DFT results

Si in Fd-3m, γ-line for a rigid shift of 1/2[1-10] on the (111) plane, in the shuffle set, under 2% tensile biaxial strain in the plane by LDA on r2SCAN geometries (remark: not checked against measurements) → γus (normal relaxation only) 1555 mJ/m²